Simulation summary

Formula & Case & Theory & Remark & Bader charge on that N atom [e] \\
\hline
N_O in amorphous In-Ga-Zn-O (In:Ga:Zn = 1:3:2) & charge 0, bonds r(Ga–N) = 1.90 Å and 1.91 Å, r(Zn–N) = 1.98 Å & r2SCAN & a learned potential made the glass & -1.16 \\
one N atom replacing one O atom in amorphous Ga-Zn oxide (Ga:Zn atomic ratio 1:1) & charge 0, with N bonded to Ga at 1.95 Å, Ga at 1.98 Å, Zn at 1.99 Å, Zn at 2.17 Å & r2SCAN & a learned potential made the glass & -1.29 \\
N occupying the oxygen site in underdense a-InGaZnO₄ (ρ = 5.53 g cm⁻³) & charge 0, with N bonded to Zn at 1.99 Å, In at 2.18 Å, In at 2.41 Å, In at 2.48 Å & r2SCAN & a learned potential made the glass & -1.17 \\
N_O in amorphous In-Ga-Zn-O (In:Ga:Zn = 1:1:2) & charge 0, with N bonded to Zn at 1.96 Å, In at 2.17 Å, In at 2.18 Å, In at 2.27 Å & r2SCAN & a learned potential made the glass & -1.22 \\
N_O in amorphous In-Ga-Zn-O (In:Ga:Zn = 10:1:1) & total charge 0, r(N–Ga) = 1.90 Å, r(N–In) = 2.06 Å and 2.19 Å & r2SCAN & a learned potential made the glass & -1.15 \\
N_O in amorphous In-Ga-Zn-O (In:Ga:Zn = 1:4:1) & charge 0, with N bonded to Ga at 1.85 Å, Ga at 2.06 Å, Ga at 2.09 Å, In at 2.51 Å & r2SCAN & a learned potential made the glass & -1.22 \\
N_O in amorphous In-Ga-Zn-O (In:Ga:Zn = 4:1:1) & charge 0, with N bonded to In at 2.12 Å, In at 2.14 Å, In at 2.18 Å, In at 2.27 Å & r2SCAN & a learned potential made the glass & -1.23 \\
N on O's site in amorphous In-Ga oxide (In:Ga = 1:2) & charge 0, with N bonded to Ga at 1.96 Å, Ga at 1.97 Å, In at 2.19 Å & r2SCAN & a learned potential made the glass & -1.16 \\